Computed values

compound, symmetry, system, method, remark, result
β-Si3N4, P63/m, "Al on Si's site next to Mg on Si's site, charge 0, spin 1/2, about C1 symmetry, nucleus: N with 2 Si at 1.65 to 1.66 Å and 1 Mg at 1.91 Å, 3.11 Å from the atom with the most spin", r2SCAN on HSE06 geometries, in a test radical the isotropic part was over 25% off the all-electron value, isotropic ¹⁴N hyperfine coupling a 3.79 MHz; axial ¹⁴N hyperfine coupling b (A∥ = a + 2b) 3.43 MHz
Si(001) surface covered with Si4O5N2, -, "Si dangling bond (backed by three Si, a model of the Pb1 centre) with added CH3 near the interface, Si side of interface 2, d = 1.1 Å", HISS, one site in one model; shallow levels aren't counted; a lower structure may be missing; its depth differs with its charge, stable charge across the gap of Si 0.00 e
"shorted FeCAP made of (001)-oriented Pca21 Hf0.5Zr0.5O2 and (111)-oriented, titanium-terminated TiN electrodes", -, "8 cation planes thick, ordered alloy, rock-salt TiN strained to fit the film, abrupt single-domain model, polarization counted from cubic fluorite, with Ti in place of all the outermost cations at its top interface", LDA on r2SCAN+rVV10 geometries, "not checked against measurements; sensitive to spin; electrons in the film probably pin an interface's barrier; such voltages were far off in lab checks, mostly with the wrong sign", "built-in voltage (top electron barrier minus bottom, at zero displacement field) 0.37 V"
B4 ZnO, -, "H in an interstitial position complexed with Sn incorporated on the Zn sublattice, total magnetic moment 1 μB for q = +2 and 0 μB for q = +1", HSE06 + one-dimensional multiphonon theory, "one charge is never the lowest (negative U); the pair isn't bound at some charges; such values missed their lab check badly, and real capture can be far faster", direct multiphonon capture cross-section at 150 K (hole capture at charge +1) 7.7e-19 cm²; direct multiphonon capture cross-section at 450 K (hole capture at charge +1) 1.1e-17 cm²; direct multiphonon capture coefficient at 300 K (hole capture at charge +1) 4.4e-11 cm³/s; activation energy of the capture cross-section near 300 K (hole capture at charge +1) 0.06 eV
amorphous GaZnO_x (Ga/Zn = 1/1), -, "Zn atom (bonded to 4 O; 2.94 Å from the defect) at an O vacancy holding one H (charge +1; as H on metal; the missing O was bonded to 1 Ga and 3 Zn; nearest metals Zn at 1.7 Å, Zn at 2.0 Å, Ga at 2.1 Å, Zn at 2.9 Å and Ga at 3.4 Å)", DFT (r2SCAN), "not checked against measurements; a learned potential made the glass; without the cell's charged background, about 0.2 eV higher per unit of positive charge; with the core hole its sign may differ", initial-state Zn 1s binding-energy shift (relative to its element's mean in the defect-free film) 0.51 eV; initial-state Zn 1s binding-energy shift (relative to the same atom without the defect) 0.27 eV
Al3Ni2, No. 164, "free-standing (10-10) nanofilm (thickness 1.11 nm), conduction along [0001] at 300 K, 10 layers of atoms, each face ending in aluminum", PBEsol on rescaled r2SCAN geometries, not checked against measurements, ballistic conductance per width (Fermi level shifted by -0.2 eV) 4.90 G₀/nm; ballistic conductance per width (Fermi level shifted by -0.1 eV) 4.33 G₀/nm; ballistic conductance per width (Fermi level shifted by +0.1 eV) 5.40 G₀/nm; ballistic conductance per width (Fermi level shifted by +0.2 eV) 5.89 G₀/nm
monoclinic HfO2, P21/c, "Sn on Hf's site next to W on Hf's site, charge -1, spin 1/2, about C1 symmetry, nucleus: W with 7 O at 2.03 to 2.18 Å, part of the defect and with the most spin", r2SCAN on HSE06 geometries, "transition-metal guests' couplings missed their lab check; this charge is never the stable one; may be spin-contaminated; the orbital term is left out, and may be large; the isotropic part lacks core polarization; in a test radical the isotropic part was over 25% off the all-electron value", axial ¹⁸³W hyperfine coupling b (A∥ = a + 2b) 15.7 MHz
4H-SiC, -, "vanadium incorporated on the Si sublattice complexed with Mg incorporated on the Si sublattice, 4H polytype, charge 0, spin 1/2, on the hexagonal site of Si and the quasi-cubic site of Si, about C1 symmetry, nucleus: Mg with 4 C at 2.06 to 2.16 Å, part of the defect, 2.16 Å from the atom with the most spin", DD-PBE0 on HSE06 geometries, "rough, as it's sensitive to the k-mesh; the isotropic part lacks core polarization", isotropic ²⁵Mg hyperfine coupling a 7.58 MHz; axial ²⁵Mg hyperfine coupling b (A∥ = a + 2b) -3.21 MHz
perovskite (SrHfO3)_8 cell with La occupying 1 and Na occupying 1 of the Sr positions, -, "Pm-symmetry configuration, lowest in energy of those found, stress σ = 0, pseudocubic directions with c ≥ b ≥ a", DFT (PBEsol), not checked against measurements; includes local shifts around the defects, mean polar displacement of Hf along a 0.000 Å; mean polar displacement of Hf along b 0.009 Å; mean polar displacement of Hf along c 0.021 Å; ionic polarization from formal charges 5.3 μC/cm²
OH-terminated α-cristobalite SiO2(101) with 4.9 single Si-OH groups per nm², -, "band of the antisymmetric N-C stretch of CH3 bonded to N (mixed with the rock of CH3 bonded to N; the higher in wavenumber of 2 such; one mode per cell) at the reacting site after the step O-SiMe3* + ZrCp(NMe2)3 → O-Zr(C5H5)(NMe2)2* + SiMe3(NMe2) (earlier: SiMe3(NMe2) binds at O-H and loses NMe2 as HNMe2), slab model with a cell area of 1.6 nm²", rev-vdW-DF2, the product may have lower forms, mean length of the stretching bonds 1.453 Å
O vacancy with added OH near the interface of SiO2 on Si(001) (model 2), -, "Si side of interface 1, d = 0.8 Å", hybrid DFT (HSE06), one site in one model; this method missed its lab check, isotropic Si-29 hyperfine coupling of the atom with the most spin (charge state 0) -82.3 MHz
unsupported (211) nanosheet comprising 5 cationic layers of antipolar Pbca-ZrO2, -, "ε_∥ = +3% (biaxial), both faces clean, (hkl) in the 10.1 × 5.3 × 5.1 Å setting", PBEsol on r2SCAN+rVV10 geometries, not checked against measurements; it may have no barrier to the lower form; only metastable, "surface energy (mean of both faces, relative to the equally strained crystal) 1.20 J/m2; energy relative to the bulk monoclinic (P21/c) phase without strain 476.7 meV per cation; magnitude of the difference between its faces' vacuum levels 0.00 eV"
amorphous GaZnO_x (Ga/Zn = 5/1), -, "O atom (bonded to 3 Ga; 3.67 Å from the defect) at an O vacancy (charge +2; the missing O was bonded to 3 Ga; nearest metals Ga at 1.8 Å, Ga at 2.0 Å, Ga at 2.4 Å, Ga at 3.2 Å and Ga at 3.2 Å)", DFT (r2SCAN), such values missed their lab check; a learned potential made the glass, quadrupole coupling C_Q of ¹⁷O 5.41 MHz; field-gradient asymmetry η 0.20
reaction Cu(hfac)(vtms)* → Cu(CF3C(O)CC(CF3)O)(vtms)* + H* on Al-terminated θ-CuAl2(001) precovered with 13.7 H per nm², -, "1.83 nm² cell, hfac: hexafluoroacetylacetonate, vtms: vinyltrimethylsilane, SiC5H12", harmonic transition-state theory on optB88-vdW//rev-vdW-DF2, "the same calculation in rev-vdW-DF2 missed its lab check on clean surfaces' barriers; the surface itself rearranges; the layer rearranges into a higher form than its reference, and a lower one may exist; it may split as it lands; the barrier may be far too high, as the path may not begin at the reactant's lowest pose; may include a further rebuilding of the surface; may be too fast, as any rise to the separated fragments isn't counted", log10 of the forward rate constant in s⁻¹ (200 °C) -18.4; log10 of the forward rate constant in s⁻¹ (300 °C) -12.9; log10 of the forward rate constant in s⁻¹ (400 °C) -9.0
"La/V co-substituted Pca2₁ HfO2 (La on 6.25% of cation sites, V on 6.25% of cation sites)", -, "fully relaxed Hf28La2V2O64 supercell, one special quasi-random structure", hybrid DFT (HSE06), "not checked against measurements; uncertain, as one strain is very soft", Hill bulk modulus 172 GPa; Hill shear modulus 75 GPa
missing Si atom close to the Si2N2O/Si(001) heterointerface, -, "5.2 Å from interface 1 into the Si, bonded to 4 Si atoms", TASK, one site in one model; one charge is only metastable; a nearby site is lower; a lower state of another sort isn't counted; the same calculation in HSE06 missed its lab check, transition level above valence band of Si (+2/+1) -0.48 eV; transition level above valence band of Si (+1/0) -0.51 eV
amorphous In-Ga-Zn oxide (In:Ga:Zn = 2:1:3), -, "O atom (bonded to 3 In; 3.72 Å from the defect) at an O vacancy holding two H (charge 0; as two H on metals; the missing O was bonded to 3 In and 1 Zn; nearest metals In at 2.0 Å, In at 2.1 Å, Zn at 2.5 Å, In at 2.6 Å and Zn at 3.2 Å)", DFT (r2SCAN), such values missed their lab check; a learned potential made the glass, quadrupole coupling C_Q of ¹⁷O 5.51 MHz; field-gradient asymmetry η 0.51
gas-phase ligand-exchange reaction Co(CH2CHCH2)(CO)3 + Al(CH3)3 → Co(CH3)(CO)3 + Al(CH2CHCH2)(CH3)2, -, -, ωB97X-D3(BJ), -, Co-C distance (new bond in the first product) 1.99 Å; Co-C Mayer bond order (new bond in the first product) 0.85; Hirshfeld charge on the Co in the first product -0.01 e; Al-C distance (new bond in the second product) 2.00 Å; Al-C Mayer bond order (new bond in the second product) 1.48; Hirshfeld charge on the Al in the second product 0.49 e
AlIr, No. 221, "vanadium diffusion via vacancies, substitutional on the Ir site, paired with V_Ir", optB86b-vdW on r2SCAN geometries, not checked against measurements, solute-vacancy binding energy (positive if they attract) 0.05 eV
molybdenum film growth reaction Mo(CO)6(g) + 3 H2O(g) → Mo(s) + 3 CO2(g) + 3 CO(g) + 3 H2(g), -, -, ωB97M-V with measured sublimation enthalpies, this method missed its lab check, reaction enthalpy at 298 K 0.93 eV
amorphous In-Ga-Zn oxide (In:Ga:Zn = 3:1:2), -, "Ga atom (with a share of the trapped electrons; neighbours O at 1.91, 1.91 and 1.93 Å; nearest metal Zn at 2.42 Å; 1.98 Å from the defect) at an O vacancy holding one H (charge -1; as H on metal; the missing O was bonded to 1 In, 1 Ga and 2 Zn; nearest metals Ga at 2.0 Å, Zn at 2.1 Å, Zn at 2.1 Å, In at 2.5 Å and Ga at 3.3 Å)", DFT (r2SCAN), "a learned potential made the glass; it may ionize in a larger cell; metals trap two of the electrons, and in HSE06 such forms are almost never as stable as charge +1", gain of s electrons in the atom's sphere (relative to the same atom without the defect) 0.13
ZnSe, No. 216, "nitrogen on the selenium sublattice at the Zn-core 30° Shockley partial dislocation, Burgers vector 1/6⟨112⟩, line along ⟨110⟩, glide plane (111), core structure: glide set, unreconstructed, one defect per 16.0 Å of line", DFT (r2SCAN), "this method missed its lab check in Si; includes the potential of a charged line, which depends on the cell", "binding energy to the dislocation (positive if they attract, Fermi level 0.57 eV above the valence band) 0.83 eV; binding energy to the dislocation (positive if they attract, Fermi level 1.56 eV above the valence band) 0.83 eV"
HOCl + SiH(GeH3)3 → HCl + SiH(GeH3)2(OGeH3) (in water), -, "in pure water, 1 M undissociated molecules, continuum solvation only", r2SCAN-D4/SMD//B3LYP-D4, checked against only a few measurements, Gibbs energy of reaction at 25 °C -316.1 kJ/mol
the aqueous reaction H2O2 + Sc(OH)2(OScF2(H2O))(H2O) → ScF2(OOH)(H2O) + Sc(OH)3(H2O), -, "undissociated molecules at 1 mol/L in pure water, no explicit solvent", LC-ωPBE-D3(BJ)/SMD//B3LYP-D4, checked against only a few measurements, Gibbs energy of reaction at 25 °C 27.8 kJ/mol